Calculated properties

chalcopyrite InAgS2 (I-42d, No. 122), p-type transport / HSE06 + spin-orbit coupling / S at carrier concentration 1e+18 cm⁻³ and T = 300 K 497 μV K⁻¹ / S at carrier concentration 1e+19 cm⁻³ and T = 300 K 307 μV K⁻¹ / S at carrier concentration 1e+20 cm⁻³ and T = 300 K 157 μV K⁻¹ / S at carrier concentration 1e+21 cm⁻³ and T = 300 K 70 μV K⁻¹
triclinic Mo5Cu4O17 (P-1, No. 2), p-type transport / HSE06 + spin-orbit coupling (remark: The holes are so heavy that they may hop rather than move in bands, which the calculation assumes) / S at carrier concentration 1e+18 cm⁻³ and T = 300 K 670 μV K⁻¹ / S at carrier concentration 1e+19 cm⁻³ and T = 300 K 472 μV K⁻¹ / S at carrier concentration 1e+20 cm⁻³ and T = 300 K 274 μV K⁻¹ / S at carrier concentration 1e+21 cm⁻³ and T = 300 K 86 μV K⁻¹